1. Zn₂MgS₂Te (Imm2): PET-OMAD-S (machine-learned potential) bulk modulus 58 GPa